With r2SCAN+U, we obtain for AgCu₂SnF₈ (C2/m) an electron occupation of the 5p subshell per tin atom of 0.7, an occupied Sn 5p band centre relative to EF of -7.63 eV, an electron occupation of the 2p subshell per fluorine atom of 5.7 and an occupied F 2p band centre relative to EF of -5.95 eV.
Calculations on Ba₂NiIrSi₂ (P-4m2) with r2SCAN+rVV10 yield an electron occupation of the 3p subshell per silicon atom of 3.3 and an occupied Si 3p band centre relative to EF of -3.32 eV.
With r2SCAN meta-GGA, we obtain for FeGeOS (P2₁2₁2₁) an electron occupation of the 2p subshell per oxygen atom of 5.0, an occupied O 2p band center relative to the valence band maximum of -5.50 eV, an electron occupation of the 3p subshell per sulfur atom of 4.8 and an occupied S 3p band center relative to the valence band maximum of -3.75 eV.
With r2SCAN meta-GGA, we obtain for WNiRh₂ (I4/mmm) an electron occupation of the 5d subshell per tungsten atom of 4.8, an occupied W 5d band centre relative to EF of -3.35 eV, an electron occupation of the 3d subshell per nickel atom of 8.8, an occupied Ni 3d band centre relative to EF of -1.79 eV, an electron occupation of the 4d subshell per rhodium atom of 8.2 and an occupied Rh 4d band centre relative to EF of -3.25 eV.
Calculations on Ba2OsN4 (P21/m) with r2SCAN meta-GGA yield an electron occupation of the 5p subshell per barium atom of 6.0, an occupied Ba 5p band center relative to the valence band maximum of -11.41 eV, an electron occupation of the 5d subshell per osmium atom of 5.1, an occupied Os 5d band center relative to the valence band maximum of -4.55 eV, an electron occupation of the 2p subshell per nitrogen atom of 4.2 and an occupied N 2p band center relative to the valence band maximum of -1.83 eV.
With r2SCAN+U, we obtain for K₂CoNpO₆ (I4/mmm) an electron occupation of the 3p subshell per potassium atom of 6.0, an occupied K 3p band center relative to the valence band maximum of -12.09 eV, an electron occupation of the 3d subshell per cobalt atom of 6.7, an occupied Co 3d band center relative to the valence band maximum of -4.85 eV, an electron occupation of the 6d subshell per neptunium atom of 1.7 and an occupied Np 6d band center relative to the valence band maximum of -3.67 eV.
With r2SCAN+U, we obtain for NaMgPuCl₆ (P-31c) an electron occupation of the 6d subshell per plutonium atom of 1.8, an electron occupation of the 5f subshell per plutonium atom of 5.2, an occupied Pu 5f band center relative to the valence band maximum of -0.56 eV, an electron occupation of the 3p subshell per chlorine atom of 5.5 and an occupied Cl 3p band center relative to the valence band maximum of -2.81 eV.
Calculations on Li₃Ce₂ScSe₆ (C2/m) with r2SCAN meta-GGA yield an electron occupation of the 5d subshell per cerium atom of 1.8, an electron occupation of the 4f subshell per cerium atom of 1.2, an occupied Ce 4f band center relative to the valence band maximum of -0.25 eV, an electron occupation of the 3d subshell per scandium atom of 1.6, an electron occupation of the 4p subshell per selenium atom of 4.8 and an occupied Se 4p band center relative to the valence band maximum of -2.93 eV.
Calculations on Fe₆O₅F₇ (C2) with r2SCAN+U yield an electron occupation of the 3d subshell per iron atom of 5.7, an occupied Fe 3d band center relative to the valence band maximum of -6.28 eV, an electron occupation of the 2p subshell per oxygen atom of 5.2, an occupied O 2p band center relative to the valence band maximum of -3.59 eV, an electron occupation of the 2p subshell per fluorine atom of 5.7 and an occupied F 2p band center relative to the valence band maximum of -5.71 eV.
Calculations on In₅Br₄Cl (R-3m) with r2SCAN+rVV10 yield an electron occupation of the 5s subshell per indium atom of 1.9, an occupied In 5s band center relative to the valence band maximum of -3.18 eV, an electron occupation of the 5p subshell per indium atom of 0.8, an electron occupation of the 4p subshell per bromine atom of 5.3, an occupied Br 4p band center relative to the valence band maximum of -3.33 eV and an electron occupation of the 3p subshell per chlorine atom of 5.4.
Calculations on Ba2AlPaO6 (Fm-3m) with r2SCAN meta-GGA yield an electron occupation of the 5p subshell per barium atom of 5.9, an occupied Ba 5p band center relative to the valence band maximum of -10.63 eV, an electron occupation of the 3p subshell per aluminum atom of 0.7, an occupied Al 3p band center relative to the valence band maximum of -3.18 eV, an electron occupation of the 6d subshell per protactinium atom of 1.9 and an occupied Pa 6d band center relative to the valence band maximum of -2.81 eV.
With r2SCAN meta-GGA, we obtain for Y₂Ni₃GaGe₄ (P-4m2) an electron occupation of the 4d subshell per yttrium atom of 2.2, an occupied Y 4d band centre relative to EF of -3.00 eV, an electron occupation of the 3d subshell per nickel atom of 8.9, an occupied Ni 3d band centre relative to EF of -2.25 eV, an electron occupation of the 4s subshell per gallium atom of 1.0 and an occupied Ga 4s band centre relative to EF of -8.07 eV.
Calculations on CaAgAu₂Ga (I-4m2) with r2SCAN meta-GGA yield an electron occupation of the 4p subshell per gallium atom of 2.5 and an occupied Ga 4p band centre relative to EF of -3.29 eV.
Calculations on Sr₂AgMoO₆ (P2₁/c) with r2SCAN meta-GGA yield an electron occupation of the 4d subshell per silver atom of 9.4, an occupied Ag 4d band center relative to the valence band maximum of -3.25 eV, an electron occupation of the 4d subshell per molybdenum atom of 3.4, an occupied Mo 4d band center relative to the valence band maximum of -4.74 eV, an electron occupation of the 2p subshell per oxygen atom of 5.0 and an occupied O 2p band center relative to the valence band maximum of -2.70 eV.
With r2SCAN meta-GGA, we obtain for Sn₄O(PO₄)₂ (P-1) an electron occupation of the 2p subshell per oxygen atom of 5.0 and an occupied O 2p band center relative to the valence band maximum of -3.97 eV.
Calculations on C₉H₁₉O₄PSi (P2₁) with r2SCAN+rVV10 yield an electron occupation of the 1s subshell per hydrogen atom of 0.7, an occupied H 1s band center relative to the valence band maximum of -5.03 eV, an electron occupation of the 3p subshell per silicon atom of 1.9, an occupied Si 3p band center relative to the valence band maximum of -4.00 eV, an electron occupation of the 2p subshell per carbon atom of 3.2 and an occupied C 2p band center relative to the valence band maximum of -3.78 eV.